B1 Cs1 O4 Ti1 (F-43m), (1 1 1)-oriented surface by DFT (r2SCAN) (remark: may be polar) => surface energy 0.5 J m-2
Ba1 I2 (Pa-3), (1 0 0)-oriented surface by DFT (r2SCAN) (remark: perhaps lowered by a distortion) => surface energy 0.2 J m-2
Co2 Fe3 Ir3 (R-3m), (41-50)-oriented surface by DFT (r2SCAN) => surface energy 2.6 J m-2
Al1 O6 Te1 Y1 (P312), (11-22)-oriented surface by DFT (r2SCAN) => surface energy 1.4 J m-2
Co1 N4 Ti6 (Cmcm), (1 3 0)-oriented surface by DFT (r2SCAN) => surface energy 1.9 J m-2
Cu2 Ga1 P3 S3 Si2 Zn1 (P3_1), (10-10)-oriented surface by r2SCAN+rVV10 (remark: may be polar) => surface energy 0.9 J m-2
B4 Ni1 Sm1 (Cmmm), (1 1 1)-oriented surface, no spin by DFT (r2SCAN) => surface energy 1.7 J m-2
Ga6 Li1 Si1 (Cmc2_1), (0 0 1)-oriented surface by r2SCAN+rVV10 (remark: may be polar) => surface energy 1.1 J m-2
Fe2 Ge1 S4 (P-42m), (2 0 1)-oriented surface by DFT (r2SCAN) => surface energy 0.6 J m-2
Nb3 P1 (I-4), (1 0 1)-oriented surface by DFT (r2SCAN) => surface energy 2.4 J m-2
Cs4Ba3Bi(CO3)4SeF3 (Pmm2), (110) surface by r2SCAN+rVV10 => surface energy 0.4 J m-2
Au1 Ca2 In8 (P4/mmm), (1 1 2)-oriented surface by DFT (r2SCAN) => surface energy 0.6 J m-2
4H-GaAs, (10-16)-oriented surface by r2SCAN+rVV10 => surface energy 0.9 J m-2 [experimental value: GaAs (zinc-blende, F-43m): surface energy = 0.86 J/m² ((110) face)]
9R-BaMnO3 (R-3m), (10-11)-oriented surface by r2SCAN+U => surface energy 0.9 J m-2
Ag1 As2 Se6 Tl1 Zn2 (I222), (1 0 1)-oriented surface by DFT (r2SCAN) => surface energy 0.3 J m-2
O8 Sn1 Th3 (P2/c), (1 1 1)-oriented surface by DFT (r2SCAN) => surface energy 1.2 J m-2